Simulation summary

MoSe8W2Zr (Pmm2); GFN1-xTB (tight binding) (remark: doubtful: it relaxed to a cell whose proportions differ from the given one's by over 8%); near-Fermi-level density of states (DOS, window half-width ≈ 0.4 eV): 0.353 states/eV per atom
Hf2Nb7C6 (P1); r2SCAN (remark: doubtful: it includes the strain energy of another functional's geometry); mixing energy relative to Hf3C2 and Nb3C2 in the R-3m structure: -26.61 meV/atom
Ti5CrN6 (C2/m); HSE06 (remark: not the ground state); near-Fermi-level density of states (DOS, window half-width ≈ 0.4 eV): 0.262 states/eV per atom; spin polarization near E_F: -6.59 %; largest atomic spin magnetic moment: 2.420 μB
GeTaTi (P31m), neutral vacant Ta site, simulation box of 27 atoms; r2SCAN; mean radial shift ⟨Δr⟩ of the defect's first neighbours (negative if inward): -0.043 Å; maximum host-atom displacement: 0.110 Å
HfIrNb2O8 (Cmmm), neutral native O interstitial, simulation box of 24 atoms; HSE06; near-Fermi-level density of states (DOS, window half-width ≈ 0.4 eV): 0.000 states/eV per atom
Mg2AlGa3Te8 (C2); PBEsol; harmonic average of the effective mass of holes over crystal directions: 0.317 m_0; mixing energy relative to MgGa2Te4 and MgAl2Te4 in the I-4 structure: 1.403 meV/atom
(110)-oriented Al5Co2Ni2Rh surface (P4/mmm), 6.1 Å thick film; r2SCAN; surface energy per unit area: 2.02 J m-2
GaTi2 (Cmcm); r2SCAN; lattice constant a: 3.031 Å; b lattice parameter: 13.97 Å; cell length c: 4.562 Å